When scandium on the niobium site (ScNb) in D022 niobium trialuminide (20% Sc-doped) is calculated with r²SCAN, the mean density of states in a window of roughly ±0.4 eV centred on EF is 0.277 states/eV per atom.

When yttrium on the tin site (YSn) in MnSn2 (manganese distannide) (space group I4/mcm) (substitution level 1/16) is calculated with HSE03, the mean density of states in a window of roughly ±0.4 eV centred on EF is 0.458 states/eV per atom, the spin polarisation of the electronic states near the Fermi level is -16.61 %, the M_tot per cell is 32.04 Bohr magnetons and the largest local magnetic moment (spin contribution) is 4.326 Bohr magnetons.

When lead on the ruthenium site (PbRu) in Ru2Al3 (space group I4/mmm) (substitution level 1/18) is calculated with PBEsol, the mean density of states in a window of roughly ±0.4 eV centred on EF is 0.254 states/eV per atom.

We ran HSE06 on a neutral Nb vacancy in NbSi (space group P213) (32-atom cell) and found that its mean density of states in a window of roughly ±0.4 eV centred on EF is 0.416 states/eV per atom.

We ran HSE06 on La substituting for Ti (6-fold site) in Ti3C2Si (space group P63/mmc) (5.56% La) and found that its mean density of states in a window of roughly ±0.4 eV centred on EF is 0.256 states/eV per atom.

We ran MS-B86bl on V6CoPd (space group Pm-3) and found that its mean density of states in a window of roughly ±0.4 eV centred on EF is 1.200 states/eV per atom.

When Co3Ag3Cu (space group R3m) is calculated with PBEsol, the mean density of states in a window of roughly ±0.4 eV centred on EF is 0.775 states/eV per atom, the spin polarisation of the electronic states near the Fermi level is -60.85 % and the largest local magnetic moment (spin contribution) is 1.763 Bohr magnetons.

We ran HSE12s on NbTi3O8 (space group Pmm2) and found that its mean density of states in a window of roughly ±0.4 eV centred on EF is 0.277 states/eV per atom.

When manganese on the rhenium site (MnRe) in KReBr6 (space group R-3) (substitution level 1/4) is calculated with PBEsol (remark: doubtful: the average over energy may be far from the value at the Fermi level itself, and can even change the other way), the mean density of states in a window of roughly ±0.4 eV centred on EF is 0.532 states/eV per atom and the spin polarisation of the electronic states near the Fermi level is 51.88 %.

When Al substituting for Ni (site 1 of 2) in TiNi2 (space group P63/mmc) (1 in 24) is calculated with HSE06, the mean density of states in a window of roughly ±0.4 eV centred on EF is 0.732 states/eV per atom.

When a neutral Mn-on-Zn antisite in ZrMnZn4 (space group F-43m) (24-atom cell) is calculated with HSE12, the mean density of states in a window of roughly ±0.4 eV centred on EF is 0.349 states/eV per atom, the spin polarisation of the electronic states near the Fermi level is -58.52 %, the M_tot per cell is 9.371 Bohr magnetons and the largest local magnetic moment (spin contribution) is 4.153 Bohr magnetons.

We ran r²SCAN on SnPtS2Te2 (space group Imm2) and found that its mean density of states in a window of roughly ±0.4 eV centred on EF is 0.177 states/eV per atom.

We ran r2SCAN+rVV10 on Ge3Bi2S6 (space group Cm) and found that its mean density of states in a window of roughly ±0.4 eV centred on EF is 0.171 states/eV per atom.

We ran PBEsol on a neutral Al vacancy (site 2 of 2) in BaPtAl2 (space group R3m) (32-atom cell) and found that its mean density of states in a window of roughly ±0.4 eV centred on EF is 0.646 states/eV per atom.

We ran rev-vdW-DF2 on SnGe5 (space group P21/m) and found that its mean density of states in a window of roughly ±0.4 eV centred on EF is 0.081 states/eV per atom.

When phosphorus on the germanium site (PGe) in LaYGeSe (space group R3m) (substitution level 1/7) is calculated with HSE06 (remark: doubtful: the average over energy may be far from the value at the Fermi level itself, and can even change the other way), the mean density of states in a window of roughly ±0.4 eV centred on EF is 0.137 states/eV per atom.

We ran LDA on ruthenium on the indium site (RuIn) in Bi2Te3-type indium sesquitelluride (substitution level 1/14) and found that its mean density of states in a window of roughly ±0.4 eV centred on EF is 0.364 states/eV per atom.

We ran PBEsol on B5N4As (space group Imm2) and found that its mean density of states in a window of roughly ±0.4 eV centred on EF is 0.042 states/eV per atom.

When nickel on the titanium site (NiTi) in C54 titanium disilicide (space group Fddd) (substitution level 1/12) is calculated with HSE03, the mean density of states in a window of roughly ±0.4 eV centred on EF is 0.296 states/eV per atom.

When a neutral carbon vacancy defect (VC) (next to 6 Ta) in HfTa3C2As2 (space group P3m1) (32-site supercell) is calculated with r²SCAN, the mean density of states in a window of roughly ±0.4 eV centred on EF is 0.305 states/eV per atom.

When indium on the silicon site (InSi) (site 1 of 2) in TiMo2Si2C5 (space group P3m1) (substitution level 1/8) is calculated with MS-PBEl, the mean density of states in a window of roughly ±0.4 eV centred on EF is 0.453 states/eV per atom.

We ran rev-vdW-DF2 on B substituting for Si (site 1 of 2) in Ta2MoSi2C5 (space group P3m1) (1 in 8) and found that its mean density of states in a window of roughly ±0.4 eV centred on EF is 0.428 states/eV per atom.

When Pd substituting for Ru (next to 3 Ga, 5 Nb and 6 Ru) in Nb3Ru4Ga (space group R-3m) (6.25% Pd) is calculated with r²SCAN, the mean density of states in a window of roughly ±0.4 eV centred on EF is 0.649 states/eV per atom.

We ran HSE06 on a neutral strontium vacancy defect (VSr) in Sr2In3 (space group Fdd2) (30-site supercell) and found that its mean density of states in a window of roughly ±0.4 eV centred on EF is 0.500 states/eV per atom.